{"formula": "aqueous cleavage of the Si-O bond of Si(CH3)-O at a corner of the cage Si4O6, whose other corners bear H (a cluster model of a low-k organosilicate) by acid hydrolysis with H3O⁺", "case": "direct reaction in 1 M etchant without forming an adduct, 3 extra explicit solvent waters", "xc": "B3LYP-D4/C-PCM", "remark": "this method missed its lab check; probably too high, as the hydronium must stay beside the bond", "G(top) − G(bottom) at 25 °C for the two points that set the ωB97M-V barrier [kJ mol⁻¹]": 76.3}
{"formula": "Ga–P bond cleavage in Ga(OH)2(H2O)-PH2 (a cluster model of GaP) by HF in aqueous solution", "case": "no further explicit waters, etchant at 1 mol/L, a path on which the metal first binds the new group", "xc": "B3LYP-D4/C-PCM", "remark": "this method missed its lab check; the metal has fewer neighbors than in many solids, so may react far more easily than its film; the metal may hold too few waters; ωB97M-V's barriers on metals are below measured ones", "G(top) − G(bottom) at 25 °C for the two points that set the ωB97M-V barrier [kJ mol⁻¹]": 70.7}
{"formula": "reaction SiH2(OH)-SiH3 + F⁻ (Si-Si cleavage, aqueous, Si cluster model)", "case": "1 M etchant, 3 more waters treated explicitly, associative channel", "xc": "B3LYP-D4/C-PCM", "remark": "this method missed its lab check", "G(top) − G(bottom) at 25 °C for the two points that set the ωB97M-V barrier [kJ mol⁻¹]": 74.5}
{"formula": "the aqueous cleavage of the Si-N bond of Si(NHSiH3)2F-NHSiH3 (a cluster model of silicon nitride) by water (helped by NH3)", "case": "3 further explicit waters, etchant at 1 mol/L, associative path", "xc": "B3LYP-D4/C-PCM", "remark": "this method missed its lab check; a lower path may exist; ωB97M-V's Si-N barriers are far below those from measured etch rates", "G(top) − G(bottom) at 25 °C for the two points that set the ωB97M-V barrier [kJ mol⁻¹]": 58.1}